We ran HISS + transition-state theory with a kT/h prefactor on a regular silicon–oxygen bond near the interface of SiO2 on the polar faces of 4H-SiC (model 4) (1.4 Å into the amorphous SiO2 from interface 1, the Si face, (0001), of 4H-SiC against SiO2, total charge 0, reaction: Si-O + H2 → Si-H + H-O) (remark: one path at one site in one model; not checked against measurements) and found that its log10 of the zero-point-energy-corrected forward reaction frequency in Hz (s⁻¹) at 125 °C is -19.3, its log10 of the zero-point-energy-corrected forward reaction frequency in Hz (s⁻¹) at 400 °C is -5.9, its zero-point-corrected log10 of the reverse reaction rate in s⁻¹ at 125 °C is 1.4 and its zero-point-corrected log10 of the reverse reaction rate in s⁻¹ at 400 °C is 6.3.